Q: What does DFT-PBEsol give for rhombohedral Mn2AuN(11-20) surface (space group R-3m) (4.3 Å thick film) (remark: doubtful)?
A: The magnetic moment is 0.95 μ_B/atom.

Task: estimate the DFT-PBEsol result for bcc iron(110) surface (space group Im-3m) (9.9 Å thick film).
Answer: magnetic moment 2.26 μ_B/atom

Task: estimate the SOGGA result for orthorhombic LaCrSe3(010) surface (space group Pnma) (7.9 Å thick film).
Answer: magnetic moment 0.60 μ_B/atom

Q: What does DFT-r2SCAN give for the (100) surface of CaMnAsH (space group P4/nmm) (3.8 Å film)?
A: The magnetic moment is 0.98 μ_B/atom.

Task: estimate the Hartree-Fock result for FrCsMn2Br6 (space group P-6m2) (remark: not the ground state).
Answer: magnetic moment 1.00 μ_B/atom

Task: estimate the DFT-PBEsol result for orthorhombic FeCo5(010) surface (space group Cmmm) (21.0 Å thick film).
Answer: magnetic moment 1.80 μ_B/atom

Q: What does DFT-PBEsol give for hexagonal CoNi(11-20) surface (space group P-6m2) (7.3 Å thick film)?
A: The magnetic moment is 1.24 μ_B/atom.

Task: estimate the HSE03 result for orthorhombic WCrO4 (space group Cmmm) (remark: not the ground state).
Answer: magnetic moment 0.52 μ_B/atom